1. am-SiO2 with 4.1 F per nm² of surface, reaction Si* + F* + HI(g) → SiI* + HF(g) at a top Si atom (originally bonded to 3 O and 1 F), in-plane supercell area: 1.45 nm2: ωB97M-V//r2SCAN+rVV10 (remark: not checked against measurements; one patch of a glass that a learned potential made) energy change on ligand uptake 0.78 eV